Calculated properties

At the DFT-PBEsol level, SrZn2Sb2 in P-3m1 shows a density of states within about 0.2 eV of the Fermi level of 0.043 states/eV per atom.